MoCu3RuNi3 [Aem2] / DFT (r2SCAN) / DOS near EF (about ±0.4 eV) 0.972 states/eV per atom / energy relative to the ordered Pmm2 structure -48.75 meV per atom